Task: estimate the r2SCAN on a learned potential's geometries result for one additional B atom incorporated in an amorphous W2N matrix (mean over cells) (remark: a learned potential made the glass).
Answer: mean jump distance along the easiest infinite diffusion path 1.3 Å